Calculated properties

formula & symmetry & method & remark & volume per atom [Å³ per atom] \\
\hline
MnFe$_2$CoNi$_2$ & P4mm, tetragonal & MEAM (force field) & - & 12 \\
Pt$_4$SeS$_3$ & Pm$\bar{3}$m, cubic & SevenNet-l3i5 (machine-learned potential) & - & 17 \\
Mg$_2$Ge$_2$Se$_3$Te$_3$ & Cm, monoclinic & PBEsol & doubtful: it relaxed to a cell whose proportions differ from the given one's by over 8% & 26 \\
Ru$_3$Cu$_2$Al$_5$ & P2/m, monoclinic & PBEsol & - & 13 \\
Sr$_3$CoC$_3$N$_3$ & P6$_3$/m, hexagonal & r2SCAN & - & 18 \\
Ga$_2$BAs$_2$Sb & Imm2, orthorhombic & PBEsol & - & 21 \\
Cu$_2$SiSeTe$_2$ & Cmc2$_1$, orthorhombic & PET-OMAD-S (machine-learned potential) & - & 24 \\
Zr$_3$CrO & Cmcm, orthorhombic & r2SCAN & - & 16 \\
TiAgZnIn & P4mm, tetragonal & PET-MAD-S 1.6 (machine-learned potential) & - & 17 \\
In$_4$Sn$_2$GaBi & P$\bar{4}$m2, tetragonal & PBEsol & - & 26 \\
Sc$_4$P$_3$Se & Pm$\bar{3}$m, cubic & PBEsol & - & 18 \\
CsNaGeF$_6$ & C2, monoclinic & PBEsol & - & 19 \\